Computed values

[optB88-vdW//r²SCAN+rVV10] W(110) (clean surface), inhibitor layer of methoxytrimethylsilane (bound by SiMe3(OMe) → SiC4H11O* + ½ H2), in-plane cell area 1.48 nm² (remark: r2SCAN+rVV10 missed its lab check on layers' densities and losses; a molecule has in effect broken): reaction energy per added molecule (from 1.3 to 2 per nm²) = -1.50 eV, reaction energy per added molecule (from 2 to 2.7 per nm²) = -0.61 eV, reaction energy per added molecule (from 2.7 to 3.4 per nm²) = 1.30 eV